Calculations on a Ga atom (neighbours O at 1.83, 1.88 and 1.93 Å; H at 1.53 Å; nearest metal In at 2.99 Å; 1.53 Å from the defect) at an O vacancy holding two H (charge 0; as two H on metals; the missing O was bonded to 1 In, 1 Ga and 1 Zn; nearest metals Ga at 2.0 Å, Zn at 2.2 Å, In at 2.2 Å, Ga at 3.0 Å and Zn at 3.7 Å) in amorphous InGaZnO4 of low density (4.75 g/cm³) with HSE06 on r²SCAN geometries (remark: such values missed their lab check; a learned potential made the glass) yield a nuclear quadrupole coupling constant C_Q of ⁷¹Ga of -31.5 MHz and an electric-field-gradient (EFG) asymmetry η of 0.28.

Calculations on the gas-phase ion-pair formation e⁻ + MgCl(OiPr) → MgCl⁻ + OiPr⁺ (rearranged) + e⁻ with B2GP-PLYP-D3(BJ)//ωB97X-D3(BJ) (remark: not checked against measurements) yield a thermochemical threshold at 0 K of 8.23 eV.